crystal  space group  system  theory  result
NiCo2Pt  P4/mmm  -  optB88-vdW  density of states within about 0.2 eV of the Fermi level 1.085 states/eV per atom; mean Fermi velocity 3.398 10⁵ m/s; spin polarisation near the Fermi level -63.82 %; largest spin moment on one atom 1.772 μB
Mo$_{3}$SnS$_{7}$Te  P3m1  uniaxially strained by +1% along [1$\bar{1}$00]  HISS+SOC  density of states within about 0.4 eV of the Fermi level 0.057 states/eV per atom